DFT results

an interstitial H2 molecule in amorphous InGaZnO4 of low density (5.24 g/cm³), Fermi level at the conduction band minimum, against H2 gas by DD-PBE0 (remark: a learned potential made the glass; not checked against measurements) → standard deviation σ of the defect formation energy over sites neighbouring voids for intact H2 in the 0 charge state 0.03 eV
interstitial N2 molecule in amorphous In-Ga-Zn oxide (In:Ga:Zn = 1:2:1), Fermi level at the conduction band minimum, against N2 gas by HISS (remark: a learned potential made the glass; not checked against measurements; without dispersion) → SD of E_f over sites next to voids (q = 0) 0.23 eV